First-principles data

Crystal & Space group & Functional & Result \\
\hline
Al4CuCaGe2 & R-3m & PET-OMat-S (machine-learned potential) & shear modulus (Hill average) 39.36 GPa; Young's modulus (Hill average) 98.16 GPa; elastic constant C11 126.7 GPa; elastic constant C12 42.72 GPa; elastic constant C13 34.18 GPa; elastic constant C33 108.9 GPa \\
InAl4CuO8 & R3m & PBEsol & shear modulus (Hill average) 80.73 GPa; Young's modulus (Hill average) 210.9 GPa; elastic constant C11 288.9 GPa; elastic constant C12 118.9 GPa; elastic constant C13 113.5 GPa \\